Computed values

* monoclinic LiAlHO in No. 8: r²SCAN+rVV10 volume 9.6 Å³ per atom
* orthorhombic YMgCH in No. 62: r²SCAN+rVV10 density 4.03 g/cm³, cohesive energy 4.22 eV/atom, states at Fermi level 0.009 per eV per atom
* Ga5BiP4 in P21: r²SCAN+rVV10 calculated least direct gap 1.21 eV
* monoclinic CoSiTe₄ in No. 4: r²SCAN+rVV10 density 6.42 g/cm³, energy above competing phases 153 meV/atom, cohesive energy 3.32 eV/atom, states at Fermi level 0.45 per eV per atom